{"compound": "NaCl-type GaN with Y substituting 4.17% of the cations", "system": "zero pressure, one Ga46Y2N48 SQS", "method": "DFT-r2SCAN", "remark": "not checked against measurements", "a-axis length [angstrom]": 4.255}
{"compound": "rutile TiO2 with 2 Ti replaced by Ga and 1 oxygen vacancy in a supercell of 8 formula units", "system": "most energetically favorable configuration examined, (101) film epitaxially constrained to the MoO2 lattice, symmetry P1, ideal rutile parent-cell axes", "method": "DFT-PBEsol", "remark": "not checked against measurements; for one orientation of the dopants", "unit-cell dimension a [angstrom]": 4.624, "b [angstrom]": 4.848, "lattice parameter c [angstrom]": 2.935, "volume per f.u. [Å³]": 32.83, "largest absolute difference between a cell angle and 90° [deg]": 2.4}